Q: What does PBEsol+DMFT give for a (100) surface slab of Pt₂MnZr (ca. 8 Å thick, outermost manganese exchanged for cobalt)?
A: The maximum dynamically screened moment of a d shell in the paramagnetic state is 3.730 μ_B and the maximum equal-time d-shell moment is 3.861 μ_B.

Task: estimate the GGA-PBEsol result for Li_Pt in PtK₃H₅ (space group P4/mbm) (1 of 4 replaced).
Answer: substitution energy E_sub 3.31 eV

Q: What does r²SCAN give for the (110) surface of SrWGaO5 (space group C2/c) (10.3 Å film)?
A: The work function φ is 2.53 eV.

Task: estimate the LDA result for AlGaZnO₄ (space group Imma).
Answer: cell volume per atom 9.7 Å³/atom